crystal & symmetry & system & theory & remark & result \\
\hline
wurtzite AlN & P6$_{3}$mc, No. 186 & K atom occupying an Al lattice site, net spin 1 μB at charge -1 and 0 μB at charge -2 & HSE06 & the carrier changes its orbital on the way; such barriers missed their lab check, and real ones can be far lower & classical barrier to electron trapping by the defect in charge state -1, from configuration-coordinate curves 1.73 eV; E$_{b}$ (Marcus), electron capture, q = -1 2.05 eV; Marcus barrier height for hole trapping at the defect with charge -2 0.55 eV \\
monoclinic ZrO$_{2}$ & P2$_{1}$/c, No. 14 & pair made of a Ti atom occupying a Zr lattice site and an O vacancy, charge -1, spin 1/2, on the O site with 3 Zr at a mean 2.09 Å, about C1 symmetry, nucleus: O with 2 Zr at 2.03 to 2.12 Å and 1 Ti at 2.04 Å, 2.04 Å from the atom with the most spin & HSE06 & - & isotropic hyperfine interaction with the oxygen-17 nucleus 6.32 MHz; electron–nuclear dipolar coupling constant T for ¹⁷O (A∥ = A$_{iso}$ + 2T) -1.28 MHz; spin density integrated over the atom's Voronoi cell 0.012 electrons; PAW-sphere s spin population of the atom -0.001 electrons; atomic p spin population ρ$_{p}$ (PAW sphere) -0.006 electrons \\
the gas-phase dissociative electron attachment e⁻ + MnBr(CO)3 → MnBr(CO)2⁻ + CO & - & - & CCSD(T)//ωB97X-D3(BJ) & not checked against measurements; some of this molecule's thresholds have a large triples correction; a ground state's spin is unsure & E$_{th}$ (thermochemical, 0 K) -0.54 eV \\
InGaZnO$_{4}$ (amorphous, low density, 4.75 g/cm³) & - & O atom (neighbours Ga at 1.82 Å (which has 4 O), Zn at 1.95 Å (4 O), In at 2.02 Å (6 O), In at 2.61 Å (6 O); 3.82 Å from the defect) at an O vacancy (charge +2; the missing O was bonded to 1 In, 1 Ga and 1 Zn; nearest metals Zn at 2.3 Å, In at 3.3 Å, Ga at 3.3 Å and In at 3.6 Å), 1 eV broadening, energy scale calibrated to ZnO's measured peak & LAK with a full core hole on r2SCAN geometries & such values missed their lab check; a learned potential made the glass & energy of the 5th of 5 peaks in the oxygen K-edge X-ray absorption spectrum 547.5 eV \\
cleavage of the Y–O bond by aqueous F⁻ in the Y(OH)F(H$_{2}$O)-OY(OH)$_{2}$(H$_{2}$O) cluster model of Y$_{2}$O$_{3}$ & - & 3 further explicit waters, etchant at 1 mol/L, a path on which the metal first binds the new group & PBE0-D3(BJ)/SMD//B3LYP-D4 & this method missed its lab check; in ωB97M-V/SMD it lies below a neighboring minimum, so is no barrier from that side; includes the metal's uptake of water; the metal may hold too few waters; forms with a further bridge, which can be much lower, were left out & ΔG(TS2, Y–O cleavage + H transfer) vs. separated reactants at 25 °C -37.6 kJ/mol \\
an O vacancy holding one H in amorphous In-Al oxide (In:Al = 2:1) & - & charge +1, with H bonded to In at 1.89 Å, In at 2.01 Å, and 2.50 Å from the nearest O & r2SCAN & a learned potential made the glass; this method's wavenumbers just missed their lab check & harmonic ν$_{max}$ of H 1359 cm^-1; q$_{Bader}$(H) -0.47 e \\
chlorine incorporated in place of oxygen in an amorphous In-Ga-O network (In-to-Ga ratio of 1 to 5) & - & mean over sites, Fermi level at the conduction band minimum, against ½Cl2 and ½O2 & DD-PBE0 & a learned potential made the glass; not checked against measurements & E$_{form}$, charge state +1 2.96 eV \\
Ga vacancy near the HfO$_{2}$/GaN(0001) interface & - & 0.9 Å into the GaN from interface 1, the Ga face, (0001), of GaN against HfO2, at a site bonded to 3 N + 1 O, Fermi level at the VBM of GaN, against α-Ga & HISS & one site in one model; the defect moves or rebonds away from this site; includes a wider rearrangement of the stack; not converged with the cell's size; a hybrid's energy for a metal is a doubtful reference; not checked against measurements & E$_{form}$(q = +4) -1.33 eV; E$_{form}$(q = +3) -0.02 eV; E$_{form}$(q = +1) 4.09 eV \\
a-Ga-Zn-O (cation ratio Ga:Zn = 5:1) & - & Ga atom (bonded to 4 O; 3.76 Å from the defect) at an O vacancy with one H 2.8 Å away (charge -1; as H on metal; the missing O was bonded to 3 Ga; the metals nearest to the vacant site are Ga at 1.5 Å, Ga at 1.6 Å, Ga at 2.3 Å, Ga at 2.9 Å and Ga at 3.1 Å) & r2SCAN & not checked against measurements; a learned potential made the glass; metals trap two of the electrons; without the cell's charged background, about 0.2 eV higher per unit of positive charge; with the core hole its sign may differ & Ga 1s binding energy shift without final-state effects, relative to the Ga average in the defect-free film 0.22 eV; initial-state Ga 1s core-level binding energy shift relative to the same atom in the defect-free structure -0.13 eV \\
In_4/β-Si$_{3}$N$_{4}$(0001) (bare surface) & - & lowest form found, unreacted with the surface & HSE06+D3(BJ)//r2SCAN+rVV10 & the same calculation in r2SCAN+rVV10 missed its lab check; the surface is metastable, as it has a lower form & energy gain per atom on clustering of isolated adatoms (positive if clustering is favourable) 0.26 eV; average binding energy per atom of the supported cluster, free-atom reference (positive = bound) 3.33 eV; binding energy relative to separate adsorbed clusters of 2 and 2 atoms (positive if bound) -0.41 eV \\
amorphous In-Ga oxide (In:Ga = 1:2) & - & In atom (bonded to 6 O; 2.46 Å from the defect) at an O vacancy holding two H (charge +2; as one H on metal and a hydroxyl; the missing O was bonded to 2 Ga; nearest metals Ga at 1.8 Å, Ga at 2.0 Å, Ga at 2.7 Å, In at 3.3 Å and In at 3.5 Å) & r2SCAN & such values missed their lab check, which had only other elements; a learned potential made the glass & ¹¹⁵In NQCC (C_Q) 182 MHz; asymmetry parameter of the nuclear quadrupole interaction 0.61 \\
amorphous In-Ga-Zn oxide (In:Ga:Zn = 1:3:6) & - & O atom (bonded to 1 Ga and 3 Zn; 3.80 Å from the defect) at an O vacancy (charge +2; the missing O was bonded to 1 Ga and 2 Zn; nearest metals Zn at 2.3 Å, Zn at 2.4 Å, Ga at 2.5 Å, Zn at 2.9 Å and Ga at 3.0 Å) & HSE06 on r2SCAN geometries & such values missed their lab check; a learned potential made the glass & ¹⁷O NMR quadrupolar coupling parameter C_Q -2.65 MHz \\
Al3 In1 P4 & P$\bar{4}$3m, No. 215 & Sb atom occupying an In lattice site, an ordered alloy & G₀W₀@r2SCAN + r2SCAN relaxation energies & a charge may not be stable; the host's gap may be too narrow; not converged with the cell's size; not checked against measurements & acceptor level (0/-1) above E$_{v}$ 2.58 eV \\
ferroelectric orthorhombic HfO$_{2}$ & - & pair made of a Ti atom occupying a Hf lattice site and H at an interstitial site, charge +1, C1 symmetry, local vibrational mode: the 2nd highest of 3, a bend or wag of H across its bond to O & r2SCAN & - & kinetic energy distribution (KED) fraction for the H atom in the defect 0.92; fraction of the mode's kinetic energy on one O atom 0.98 Å from the defect H atom 0.05 \\
atomic H adsorbed on Al/Cu-terminated θ-CuAl2(101) & - & - & optB88-vdW//rev-vdW-DF2 & the same calculation in rev-vdW-DF2 missed its lab check & E$_{f}$ [reference species: H$_{2}$(g)] -0.23 eV \\
the transition state in the aqueous oxidation of the Ge-H bond of GeH(SiH3)2-H (a cluster model of SiGe) by peracetic acid with HF & - & 3 further explicit waters, etchant at 1 mol/L, its parts already together, one-step oxidation; at this point: Ge-O forms, H-O forms, Ge-H breaks, O-O breaks and 2 H transfers & B3LYP-D4/C-PCM & - & length of the Ge–H bond to the leaving group 1.637 Å; unsigned wavenumber of the imaginary mode 809 cm^-1; bond-forming Ge–O distance 2.970 Å; bond angle between the attacking and departing groups 11 degrees \\
zinc blende Al$_{0.75}$Sc$_{0.25}$N co-doped with 2.08% Mg and 2.08% Zr on the cation sites & - & stress-free, one quasi-random Al34Sc12ZrMgN48 cell & r2SCAN & not checked against measurements & unit-cell parameter a 4.516 Å \\
reaction AlH(CH3)2* → Al(CH3)2* + H* on Al-terminated RuAl(100) precovered with 1.9 chd per nm² & - & 1.61 nm² cell, chd: 1,3-cyclohexadiene & harmonic transition-state theory on optB88-vdW//rev-vdW-DF2 & the same calculation in rev-vdW-DF2 missed its lab check on clean surfaces' barriers; the program warned about an electronic state & 200 °C forward rate constant, log10(k/s⁻¹) 3.5; 300 °C forward rate constant, log10(k/s⁻¹) 5.3; 400 °C forward rate constant, log10(k/s⁻¹) 6.6; log10(k$_{rev}$/s⁻¹) at 300 °C, per site at unit coverages 11.3; log10 of the reactive sticking probability at 300 °C, assuming no blocking by the layer 0.0 \\
bare p(2×2)-reconstructed Si(100) with tilted dimers & - & reaction SiH3(NiPr2) → SiH3* + NiPr2* (dissociative adsorption), 1.18 nm² cell & r2SCAN+rVV10 & so low a frequency is only rough & lower bound for the imaginary frequency ν‡ at the saddle point 136 cm^-1 \\
Al3 Ni2 & P$\bar{3}$m1, No. 164 & D513 structure, in tension along [0001], other stresses relaxed & r2SCAN & - & volumetric strain at a tensile strain of 15% 8.5 %; volumetric strain at a tensile strain of 17.5% 9.8 %; volumetric strain at a tensile strain of 20% 11.3 %; volumetric strain at a tensile strain of 22.5% 12.7 %; volumetric strain at a tensile strain of 25% 14.0 % \\
(01$\bar{1}$2) surface of InF$_{3}$ & - & ligand transfer F* + SiCl4 → Cl* + SiFCl3, which hands Cl to a top In atom (originally bonded to 6 F; already with 2 Cl in place of as many F), 1.17 nm² cell & HSE06-D3(BJ)//r2SCAN+rVV10 & r2SCAN+rVV10 missed its lab check on barriers; a higher saddle may lie on the way; other bonds change too; the saddle covers only a later part of the step; the saddle covers only part of the step & reverse barrier height referenced to the adsorbed products 1.94 eV \\
the reaction SiFN(CH3)2* → N(CH3)2* + SiF* on Si/Ti-terminated Ti5Si3(0001) & - & - & rev-vdW-DF2 & the program warned about an electronic state & N–Si distance in the transition state, breaking bond 3.30 Å; modulus of the imaginary harmonic frequency of the transition structure on a rigid slab 125 cm^-1; q$_{Bader}$(ads) at the TS -1.29 e; zero-point vibrational energy correction to the forward reaction barrier -0.07 eV \\
gas-phase reaction Ru(C2H5)Cp(CO)2 + SiF(OH)(OSiH3)2 → Ru(OSiF(OSiH3)2)Cp(CO)2 + C2H6 & - & second reactant: a molecular model of a silanol beside a fluoride; surface modeled: silica & transition-state theory with Eckart tunneling on PBE0-D3(BJ)//ωB97X-D3(BJ) & not checked against measurements; one step's saddle wasn't found in DFT & log10 of the high-pressure-limit rate constant (cm³ molecule⁻¹ s⁻¹) at 100 °C -33.3; log10 of the high-pressure-limit rate constant (cm³ molecule⁻¹ s⁻¹) at 200 °C -29.9; log10 of the high-pressure-limit rate constant (cm³ molecule⁻¹ s⁻¹) at 300 °C -27.7; log10 of the high-pressure-limit rate constant (cm³ molecule⁻¹ s⁻¹) at 400 °C -26.1 \\
amorphous multicomponent oxide with In, Ga and Zn cations in a mole ratio of 4:1:1 & - & In atom (bonded to 7 O; 3.80 Å from the defect) at interstitial H (charge -1; as H on metal; nearest metals Zn at 1.8 Å, In at 1.8 Å, Zn at 3.2 Å, Ga at 3.4 Å and Ga at 3.7 Å) & LAK on r2SCAN geometries & such values missed their lab check, which had only other elements; a learned potential made the glass; usually not the lowest form at this charge; includes a lasting rearrangement of the glass & ¹¹⁵In NQCC (C_Q) -243 MHz \\
CH$_{2}$CHNCH(a) → CHCHNCH(a) + H(a) on the Al-terminated (100) face of NiAl & - & - & harmonic transition-state theory on rev-vdW-DF2 & this method missed its lab check on barriers & 200 °C forward rate constant, log10(k/s⁻¹) 7.1; 300 °C forward rate constant, log10(k/s⁻¹) 8.2; 400 °C forward rate constant, log10(k/s⁻¹) 9.0; log10(k$_{rev}$/s⁻¹) at 300 °C, per site at unit coverages 4.0 \\
4H-SiC & P6$_{3}$mc, No. 186 & pair made of a P atom occupying a Si lattice site and a C vacancy, on the hexagonal site of Si and the quasi-cubic site of C, net spin 1 μB at charge 0 and 0 μB at charge -1 & HSE06 & such energies were too low in their lab check & vertical luminescence energy for conduction-band electron capture, initial defect charge 0 0.19 eV; vertical defect-to-conduction-band transition energy, initial charge -1 1.27 eV; vertical PL energy, valence band hole captured by the defect at q = -1 1.87 eV; optical ionization energy (vertical) for hole detrapping from charge 0 2.95 eV \\
shorted MFM stack of CoAl(110)/o-ZrO$_{2}$(001) (Pca21)/CoAl(110) & - & 8 cation planes thick, CsCl-type CoAl strained to fit the film, abrupt single-domain model, polarization counted from cubic fluorite, polarized from bottom to top, with one O moved from the film's outermost layer into the electrode at the top interface, one per 80 Å², neutral cell, planes counted from the interface that the polarization points away from & r2SCAN+rVV10 & not checked against measurements; the electrode is strained by up to 6.5% & defect-induced band-edge shift in cation plane 1 (referenced to E$_{F}$) -0.05 eV; defect-induced band-edge shift in cation plane 2 (referenced to E$_{F}$) -0.08 eV; defect-induced band-edge shift in cation plane 3 (referenced to E$_{F}$) -0.11 eV; defect-induced band-edge shift in cation plane 4 (referenced to E$_{F}$) -0.14 eV; defect-induced band-edge shift in cation plane 5 (referenced to E$_{F}$) -0.18 eV; defect-induced band-edge shift in cation plane 6 (referenced to E$_{F}$) -0.24 eV \\
RuSi & Pm-3m & Fe migration by the vacancy mechanism, on Si's site, paired with a vacancy of Si & RPBE on r2SCAN geometries & the same calculation in r2SCAN missed its lab check & activation energy of diffusion at a fixed vacancy concentration 2.85 eV \\
RuCl4 adsorbed on Ru(0001) precovered with 7.9 NH per nm² & - & 1.02 nm² cell & rev-vdW-DF2 & this method missed its lab check on clean surfaces; it may split as it lands & coverage-induced change in adsorption energy from the clean surface (positive if weaker) 1.40 eV \\
clean Ta(110) surface & - & N atom (in C6H18HfN3; bonded to 2 C and Hf) of the adsorbed product of the step Hf(NMe2)4 → Hf(NMe2)3* + NMe2*, coverage 0.81 per nm² & RPBE ΔSCF on r2SCAN+rVV10 geometries & not checked against measurements; the product may have lower forms; the hole is probably overscreened in this small cell; a charge-transfer final state, so the main line may lie higher & vacuum-referenced N 1s binding-energy shift (work function of the adsorbate-free surface added) vs. N bonded to 2 C and Hf in gas-phase tetrakis(dimethylamino)hafnium -0.03 eV \\
zinc-blende GaSb & F$\bar{4}$3m, No. 216 & Li at an interstitial site & r2SCAN+rVV10 with HSE06 band edges & a lower state may be missing & highest thermodynamically stable charge state 1 e; lowest stable charge state 0.00 e \\
bare Ag(111) surface & - & ordered monolayer of the amine C10H6F17N (R-NH2 → RNH2*, R = 1H,1H,2H,2H-perfluorodecyl), 2.78 molecules per nm², 1 per cell & rev-vdW-DF2 & this kind of calculation missed its lab check; such changes were mostly too negative & work function difference (coated minus uncoated) -0.95 eV \\